Simulation summary

Formula  Symmetry  Case  Theory  Remark  Result  measured
Ti2NbSnS8  P2/m, no. 10  -  optB88-vdW  -  near-Fermi-level density of states (DOS, window half-width ≈ 0.4 eV) 0.347 states/eV per atom  -
TaRu  Cmcm, no. 63  using the TaCu cell parameters  HSE06  -  near-Fermi-level density of states (DOS, window half-width ≈ 0.2 eV) 0.901 states/eV per atom  -
BaAl2SnO6  P4/mmm  at 8 GPa  LDA  -  near-Fermi-level density of states (DOS, window half-width ≈ 0.2 eV) 0.188 states/eV per atom  -
ordered CaSb1.5As0.5P  P1, no. 1  -  PET-OMat-S (machine-learned potential)  -  minimum optical phonon frequency ω_min at the Γ point (imaginary modes negative) 58.20 cm-1  -
Sc7Ni2Te2  Imm2  -3% uniaxial strain along [100]  LDA  -  near-Fermi-level density of states (DOS, window half-width ≈ 0.4 eV) 0.937 states/eV per atom  -
CdGeO3  R-3c  -  r²SCAN+D3(BJ)  -  theoretical smallest valence-to-conduction band gap at the same k-point 1.746 eV  -
La2TaNbO8  P2  -  GW (G₀W₀@r²SCAN)  -  theoretical band gap 5.38 eV  -
CrZn3  I4/mmm, no. 139  ferromagnetic order  PBEsol  -  cell length a 3.812 Å; unit-cell parameter c 14.80 Å; density 7.663 g cm⁻³; average distance from each atom to its closest neighbor 2.614 Å  -
fcc Sb  -  -  GW (G₀W₀@PBEsol)  -  theoretical band gap 0.00 eV  Sb (amorphous): band gap 0.1 eV
Sc2Hg3Sb4  P-43m, no. 215  -  PBEsol  -  electron band mass 0.40 m_0  -
Mn4FeCo3  Pmmm  -  SevenNet-l3i5 (machine-learned potential)  -  atomic volume 10.8 Å^3/atom  -
β-BeO  -  biaxial ε_∥ = +3%, (100) plane  PBEsol  -  electron band mass 0.55 m_0  -
AgTlMnTe2  F222, no. 22  -  evGW0@r²SCAN  -  theoretical band gap 1.49 eV  -
TlLiHgTe2  I-4m2, no. 119  -  PET-MAD-S 1.6 (machine-learned potential)  -  atomic volume 30.3 Å^3/atom  -
B5AlN4As2  R3, no. 146  -  MACE-MPA-0 (machine-learned potential)  without LO-TO splitting  highest Γ-point phonon frequency 765 cm-1  -
Mo5Pd  P4/mmm  on the lattice of Ta5Pd  v2-sregTM  -  near-Fermi-level density of states (DOS, window half-width ≈ 0.2 eV) 1.210 states/eV per atom  -
MgAg2MnO4  P2/m, no. 10  biaxial ε_∥ = -1.5%, (001) plane  r²SCAN  -  magnetic moment 0.38 μB per atom  -
Mo3Mn2  P4/mmm, no. 123  -  SevenNet-l3i5 (machine-learned potential)  -  B_0 194 GPa  -
MgHg3S4  R3m  +2.4% biaxial strain in the (0001) plane  MS0  -  strain energy 8.905 meV/atom; half-trace of the in-plane stress tensor (compression negative) 2.396 GPa  -
ScGaO3  Pmn21, no. 31  -  MACE-MPA-0+D3(BJ) (machine-learned potential)  -  minimum optical phonon frequency ω_min at the Γ point (imaginary modes negative) -79.15 cm-1  -
V2Re2Mo3  C2/m, no. 12  -  PET-MAD-S 1.6 (machine-learned potential)  -  G_Hill 84.26 GPa; isotropic Young's modulus in the Voigt–Reuss–Hill (VRH) scheme 221.7 GPa; VRH Poisson's ratio 0.316; longitudinal wave velocity of the polycrystalline aggregate 5.035 km s⁻¹; transverse acoustic velocity v_T in polycrystalline form 2.614 km s⁻¹; θ_D^el 355.9 K  -
HgMnF6  C2/m, no. 12  -  r²SCAN+rVV10  -  atomic volume 12.0 Å^3/atom  -
W2MoSe4Te2  P3m1, no. 156  biaxial ε_∥ = +0.75%, (0001) plane  r²SCAN+D3(BJ)  doubtful  harmonic average of the effective mass of holes over crystal directions 1.137 m_0  -
CrTi5HfN7  R3m, no. 160  -  PBEsol  -  near-Fermi-level density of states (DOS, window half-width ≈ 0.4 eV) 0.392 states/eV per atom; spin polarisation near the Fermi level -1.16 %; largest local magnetic moment (spin contribution) 1.923 μ_B  -
TiSn2PtSe8  P2/m  -  HSE06+D3  -  density 6.241 g cm⁻³; average distance from each atom to its closest neighbor 2.557 Å; cell length a 6.167 Å; b-axis length 7.397 Å; unit-cell parameter c 6.486 Å; conventional unit cell angle β 90.01 deg  -
Y2CoGa8  P4/mmm  -  LDA  -  near-Fermi-level density of states (DOS, window half-width ≈ 0.4 eV) 0.349 states/eV per atom  -
Ti3Sn2N5  C2/m  -2% biaxial strain in the (010) plane  r²SCAN  -  cell length a 12.02 Å; b-axis length 3.116 Å; unit-cell parameter c 7.618 Å; density 6.198 g cm⁻³; average distance from each atom to its closest neighbor 2.020 Å; minimum first-shell coordination distance d_min of Sn 2.092 Å  -
NiPt4Al5  P3m1, no. 156  -  PET-OMat-S (machine-learned potential)  -  atomic volume 15.0 Å^3/atom  -
IrAgS4  P2/m, no. 10  -  PET-MAD-S 1.6 (machine-learned potential)  -  atomic volume 19.1 Å^3/atom  -
YTiBr6  Fm-3m, no. 225  -  PBEsol  -  near-Fermi-level density of states (DOS, window half-width ≈ 0.2 eV) 0.653 states/eV per atom; spin polarisation near the Fermi level 99.90 %; largest local magnetic moment (spin contribution) 0.838 μ_B  -
CoPSe  P21/c, no. 14  -  LDA  doubtful: it includes the strain energy of another functional's geometry  formation energy per atom -0.60 eV atom⁻¹  -
Zr5TaRu8Ga2  P2/m  -  r²SCAN  -  cell length a 7.802 Å; b-axis length 4.500 Å; unit-cell parameter c 7.806 Å; density 10.19 g cm⁻³; average distance from each atom to its closest neighbor 2.705 Å; conventional unit cell angle β 109.5 deg  -